* reaction Ru(EtCp)(dmpd)* → Ru(CH3C(CH)CHC(CH2)CH3)(EtCp)* + H* on Ru(0001) precovered with 0.6 dmpd per nm², 1.59 nm² cell, dmpd: 2,4-dimethylpentadienyl: rev-vdW-DF2 (remark: this method missed its lab check on clean surfaces' barriers; it binds differently on the clean surface) energy of the transition state less that on the clean surface, both relative to the gas 0.34 eV
* diamond cubic Si, substitutional Sc atom, spin-polarized, total moment 0 μB at charge state +1 and 1 μB at charge state 0, not the lowest-energy structure but a metastable one at charge state 0: DD-r2SCAN (remark: it has rearranged away from the named sites; such values missed their lab check) relaxation energy (charge +1, from the geometry of charge 0) 0.08 eV, Huang Rhys factor (charge +1, from the geometry of charge 0) 3.2, effective phonon energy (charge +1, along the +1/0 configuration coordinate) 24 meV, relaxation energy (charge 0, from the geometry of charge +1) 0.07 eV, Huang Rhys factor (charge 0, from the geometry of charge +1) 3.1, effective phonon energy (charge 0, along the +1/0 configuration coordinate) 23 meV
* RhSi(011) [Pnma], outer planes as cut: Si2/Si2/Rh2/Rh2 at depths of 0.0/1.1/1.8/2.1 Å, axes: 5.6 × 3.1 × 6.4 Å: r2SCAN+rVV10//rev-vdW-DF2 (remark: not checked against measurements) surface energy (at mid-range chemical potentials) 2.31 J/m²
* the gas-phase dissociative electron attachment e⁻ + SbHCl → SbCl⁻ + H: B2GP-PLYP-D3(BJ)//ωB97X-D3(BJ) (remark: not checked against measurements) thermochemical threshold energy at 0 K 0.96 eV
* amorphous Si3N4 with surface densities of 4.3 NH2 and 4.3 NH per nm², Mo(CO)6 adsorbed on a full inhibitor layer of acetylacetone (enol) (bound by Hacac + NH2* → C5H7O2* + NH3; 3.4 per nm²), less one molecule per cell,, slab cell with a surface area of 1.16 nm²: transition-state theory on optB88-vdW//r2SCAN+rVV10 (remark: not checked against measurements; one patch of a glass that a learned potential made; the slab has a lower form; with estimated vibrations) Arrhenius activation energy of molecular desorption (250 °C) 0.77 eV, log10 of the rate constant of molecular desorption in s⁻¹ (150 °C) 7.2, log10 of the rate constant of molecular desorption in s⁻¹ (250 °C) 9.0, log10 of the rate constant of molecular desorption in s⁻¹ (350 °C) 10.2
* phosphosilicate glass (P/Si molar ratio 0.125, simulated as Si32P4O74), reaction Si-O + HCl → Si-Cl + H-O of one molecule with one Si-O bond, attack at the Si of one SiO4 unit, 1.63 Å bond taken as typical, leaving O shared by 2 Si with a bridging angle of 156°: rev-vdW-DF2 on r2SCAN+rVV10 geometries (remark: not checked against measurements; the glass is a bond-switching model) energy of the molecule beside the bond before it reacts (relative to the free gas and the empty glass) -0.44 eV
* antipolar orthorhombic (Pbca) Hf0.5Zr0.5O2 with Ta on 6.25% of the cation sites and N on 3.12% of the anion sites, stress-free, one quasi-random Hf15Zr15Ta2O62N2 cell: DFT-PBEsol (remark: not checked against measurements) shortest edge of the pseudocubic cell 4.999 Å, middle edge of the pseudocubic cell 5.056 Å, longest edge of the pseudocubic cell 5.224 Å
* MoH2(EtCp)2 adsorbed on Mo(110): rev-vdW-DF2 (remark: this method missed its lab check) adsorption energy (negative if bound) -4.77 eV, formation energy (against Mo(s), CH4(g) and H2(g)) 9.20 eV
* gas-phase dissociative electron attachment e⁻ + SnMe3(dmp) → SnMe3 + dmp⁻, dmp: 3-dimethylaminopropyl: ωB97M-V//ωB97X-D3(BJ) (remark: not checked against measurements) thermochemical threshold energy at 0 K 2.91 eV
* ZnInGaO4 [R3m], Re incorporated on the Zn sublattice, optimal growth conditions for doping, Re at 0 eV and Zn at -0.82 eV on a chemical-potential scale where the pure elements are 0: r2SCAN with HSE06 band edges (remark: not checked against measurements) formation energy with Fermi level at valence band top (charge +2) -2.98 eV
* dissociation AlH2(Me-amd)* → AlH2* + Me-amd* on the Rh(111) surface, Me-amd: N,N'-dimethylacetamidinate: RPBE//rev-vdW-DF2 (remark: this method puts whole depositions too far uphill; a bond is so stretched that an adsorbate may be little more than its pieces) reaction energy (each species adsorbed separately) 1.31 eV
* a-InGaZnO (In:Ga:Zn = 1:1:2), O atom (neighbours Ga at 1.82 Å (which has 4 O), In at 2.09 Å (5 O), In at 2.13 Å (5 O); 2.74 Å from the defect) at an O vacancy (charge +2; the missing O was bonded to 1 In and 2 Ga; nearest metals In at 2.2 Å, Ga at 3.0 Å, Ga at 3.0 Å, Zn at 3.1 Å and Ga at 3.4 Å): DFT (r2SCAN) (remark: such values missed their lab check; a learned potential made the glass) quadrupole coupling C_Q of ¹⁷O 5.07 MHz, field-gradient asymmetry η 0.49
* protolysis of C2H3O2S⁻ in water (C2H3O2S⁻ ⇌ C2H2O2S²⁻ + H⁺), ligand, in any protonation state: thioglycolate: PBE0-D3(BJ)/SMD//B3LYP-D4 with 12 explicit outer waters (remark: the method's mean absolute error on like measurements is 1.6 log units) pKa at 25 °C 5.7
* NH3 adsorbed on unsupported graphene, non-dissociative adsorption, θ = 0.77 nm⁻²: r2SCAN+rVV10 net Bader charge on the adsorbate 0.00 e, work function change on adsorption -0.10 eV
* an isolated pair of neutral As and Cd atoms, lowest electronic state found: scalar-relativistic r2SCAN highest occupied orbital energy (0.7 Å apart) -2.19 eV, highest occupied orbital energy (0.8 Å apart) -3.71 eV, highest occupied orbital energy (0.9 Å apart) -6.45 eV, highest occupied orbital energy (1 Å apart) -6.27 eV, highest occupied orbital energy (1.1 Å apart) -6.17 eV, highest occupied orbital energy (1.2 Å apart) -5.91 eV
* gas-phase dissociative ionization e⁻ + Hf(MeCp)2Me(OMe) → Hf(MeCp)Me(OMe) + MeCp⁺ + 2 e⁻: ωB97M-V//ωB97X-D3(BJ) (remark: not checked against measurements; a ground state's spin is unsure) thermochemical threshold energy at 0 K 12.14 eV
* thermal atomic layer deposition of iridium on Ir(111) from iridium acetylacetonate (Ir(acac)3) and (CH3)3CNH2, doses: 10 Pa for 2 s then 100 Pa for 10 s, with 5 s purges, acac: acetylacetonate: a mean-field microkinetic model on optB88-vdW//rev-vdW-DF2 (worse than guessing on published processes) (remark: this model missed its lab check; the model has no sink for the precursor's carbon, so any that stays limits growth; no growth of Ir, with solid C favoured; that may be false, as this functional puts deposition too far uphill) net Ir growth per cycle (100 °C) 0.00 atoms/nm², net Ir growth per cycle (200 °C) 0.00 atoms/nm², net Ir growth per cycle (300 °C) 0.00 atoms/nm², net Ir growth per cycle (400 °C) 0.00 atoms/nm²
* gaseous Si(NHMe), name: (methylamido)silicon: ωB97M-V//ωB97X-D3(BJ) change in the cation's energy on relaxing from the neutral's geometry -0.07 eV
* amorphous TiO2 with 4.1 OH per nm², reaction O-H* + Ru(EtCp)(NC4H4) → O-Ru(EtCp)* + pyrrole (Ru(EtCp)(NC4H4) = (ethylcyclopentadienyl)(pyrrolyl)ruthenium), 1.46 nm² cell: r2SCAN+rVV10 (remark: one patch of a glass that a learned potential made) length of the new Ru-O bond in the product 2.07 Å
* a free-standing (001) film of 2 cation layers cut from tetragonal (P42/nmc) Hf0.5Zr0.5O2, indexed on a 3.6 × 3.6 × 5.2 Å cell, Hf and Zr in alternate planes, with 2 H2O taken up on each face per 26 Å² cell: r2SCAN+rVV10 (remark: not checked against measurements; the film left that phase as it relaxed, and what it became depends on the search) effective coordination number in cation layer 1 (counted from the surface, mean of both faces) 7.4
* surface reaction CH3N(CH3)CCH2_ads → CH3N(CH3)CCH_ads + H_ads on NiAl(110), Al/Ni termination: harmonic transition-state theory on optB88-vdW//rev-vdW-DF2 (remark: the same calculation in rev-vdW-DF2 missed its lab check on barriers) log10 of the forward rate constant in s⁻¹ (200 °C) 6.3, log10 of the forward rate constant in s⁻¹ (300 °C) 7.7, log10 of the forward rate constant in s⁻¹ (400 °C) 8.8, log10 of the backward rate constant in s⁻¹ (300 °C, per site at unit coverages) 6.7
* non-polar orthorhombic (Pbcn) Hf0.5Zr0.5O2 with Sn on 12.5% of the cation sites, stress-free, one quasi-random Hf14Zr14Sn4O64 cell: DFT-PBEsol (remark: not checked against measurements) shortest edge of the pseudocubic cell 4.934 Å, middle edge of the pseudocubic cell 5.196 Å, longest edge of the pseudocubic cell 5.690 Å
* third transition state in the aqueous cleavage of the Si-N bond of Si(NHSiH3)3-NH2 (a cluster model of silicon nitride) by HF with HCl, 3 further explicit waters, etchant at 1 mol/L, its parts already together, associative path; at this point: Si-N breaks: B3LYP-D4/C-PCM Si-N distance (bond to the leaving group) 2.778 Å, magnitude of the imaginary frequency 77 cm-1
* the gas-phase reaction Ta(OMe)5 + HF → TaF(OMe)4 + MeOH: r2SCAN-D4//PBE0-D3(BJ) (remark: not checked against measurements) reaction enthalpy at 298 K -47.7 kJ/mol
* elementary step CH2CCH2* + * → CH2C* + CH2* on Cu(111): RPBE//rev-vdW-DF2 (remark: not checked against measurements) reaction energy (each species adsorbed separately) 1.06 eV
* w-AlN, Li incorporated on the Al sublattice, -2 charge state, 1 × 10²⁰ defects per cm³, excluding phonon scattering by free carriers: r2SCAN + T-matrix and Boltzmann transport (remark: this method missed its lab check on dopants that give free carriers; the defect's scattering is probably a little low) lattice thermal conductivity at 300 K (perpendicular to c) 231 W/(m K), lattice thermal conductivity at 300 K (along c) 208 W/(m K)
* Re2Al [I4/mmm], Al-rich by 0.2 at.%: RPBE + dilute-defect thermodynamics (remark: the same calculation in r2SCAN missed its lab check on diffusion in compounds; a lower path may exist) effective activation energy at 300 °C of diffusion by the Al antisite-vacancy pair, formation plus migration (along c) 5.15 eV, effective activation energy at 300 °C of diffusion by the divacancy, formation plus migration (along c) 9.62 eV, effective activation energy at 300 °C of diffusion by the Al interstitial, formation plus migration (along c) 7.34 eV, effective activation energy at 300 °C of diffusion by the Re interstitial, formation plus migration (along c) 8.88 eV
* gadolinium-doped wurtzite Al0.75Sc0.25N (16.7% of cation sites), stress-free, Al28Sc12Gd8N48 SQS supercell, one configuration: r2SCAN+rVV10 effective coordination number of N 3.5, mean bond length of N 1.972 Å
* HfSi2 [Cmcm], Hf-rich by 0.2 at.%: r2SCAN + transition-state theory with r2SCAN vibrations (remark: this method missed its lab check on diffusion in compounds; a lower path may exist) Arrhenius activation energy at 300 °C of the net-transport (not tracer) diffusivity of Si (along b) 1.78 eV, log10 of the net-transport (not tracer) diffusivity of Si in cm²/s at 100 °C (along b) -26.9, log10 of the net-transport (not tracer) diffusivity of Si in cm²/s at 300 °C (along b) -18.6, log10 of the net-transport (not tracer) diffusivity of Si in cm²/s at 400 °C (along b) -16.3, prefactor of the net-transport (not tracer) diffusivity of Si (along b) 0.001 cm²/s, activation volume of the net-transport (not tracer) diffusivity of Si (along b) 0.27 atomic volumes
* monoclinic Ga2O3, Cu incorporated on the Ga sublattice, charge 0, spin 1, on the Ga site with 6 O at a mean 2.00 Å, about Cs symmetry, nucleus: Cu with 6 O at 1.94 to 2.05 Å, part of the defect and with the most spin: r2SCAN on HSE06 geometries (remark: transition-metal guests' couplings missed their lab check; much of the isotropic part may be the PAW potential's error; the orbital term is left out, and may be large) isotropic ⁶³Cu hyperfine coupling a -247 MHz
* alpha-Al2O3 [R-3c], Zr on Al's site, charge -1, spin 1, about C3 symmetry, nucleus: Al with 6 O at 1.82 to 2.01 Å, 3.45 Å from the atom with the most spin, mean of 3 alike: hybrid DFT (HSE06) (remark: the isotropic part lacks core polarization) principal ²⁷Al hyperfine value (smallest in size) 8.53 MHz, principal ²⁷Al hyperfine value (middle in size) 8.68 MHz, principal ²⁷Al hyperfine value (largest in size) 10.5 MHz
* the gas-phase dissociative ionization e⁻ + TiCl3(NEt2) → TiCl3⁺ + NEt2 + 2 e⁻: ωB97M-V//ωB97X-D3(BJ) (remark: not checked against measurements) thermochemical threshold energy at 0 K 12.08 eV